Simulation summary

When a neutral oxygen vacancy defect (Va_O) in Li4Be3V3O12Cl (P-43n) (oxygen-rich environment) is calculated with r²SCAN+U, the energy of formation is 5.8 eV.